Computed values

crystal; system; theory; remark; result
polar o-phase (Pca21) HfO₂ (111) film with 3 layers of metal ions and vacuum on both sides; polar axis c, with 4 H2O taken up on each face per 45 Å² cell; r²SCAN+rVV10; not checked against measurements; "mean bond length in cation layer 1 (counted from the polarization's positive face) 2.117 Å; mean bond length in cation layer 2 (counted from the polarization's positive face) 2.122 Å; mean bond length in cation layer 3 (counted from the polarization's positive face) 2.126 Å"
polar o-phase (Pca21) ZrO₂ (111) film with 5 layers of metal ions and vacuum on both sides; polar axis c, at -1.5% biaxial strain, with 1 × (OH⁻ added on the positive face and H⁺ added on the negative face) per 44 Å² cell; r²SCAN+rVV10; not checked against measurements; "mean bond length in cation layer 1 (counted from the polarization's positive face) 2.140 Å; mean bond length in cation layer 2 (counted from the polarization's positive face) 2.138 Å; mean bond length in cation layer 3 (counted from the polarization's positive face) 2.138 Å; mean bond length in cation layer 4 (counted from the polarization's positive face) 2.137 Å; mean bond length in cation layer 5 (counted from the polarization's positive face) 2.115 Å"